DFT results

With r²SCAN on HSE06 geometries, we obtain for interstitial C next to interstitial H in diamond cubic Si (Fd-3m) (charge 0, spin 1/2, about C1 symmetry, nucleus: Si with 4 Si at 2.37 to 2.44 Å, 3.34 Å from the atom with the most spin) (remark: the isotropic part lacks core polarization) an isotropic hyperfine interaction with the ²⁹Si nucleus of -62.3 MHz and an anisotropic ²⁹Si hyperfine constant b (A∥ = a + 2b) of 3.11 MHz. Calculations on an iron atom occupying a silicon lattice site in 4H-carborundum (4H polytype, charge +2, spin 1, on the hexagonal site of Si, about C3v symmetry, nucleus: Si with 4 C at 1.87 to 1.92 Å, 3.11 Å from the atom with the most spin, mean of 9 alike) with PBEsol on HSE06 geometries (remark: may be spin-contaminated; the isotropic part lacks core polarization) yield an isotropic hyperfine interaction with the ²⁹Si nucleus of -9.00 MHz and an anisotropic ²⁹Si hyperfine constant b (A∥ = a + 2b) of -1.59 MHz.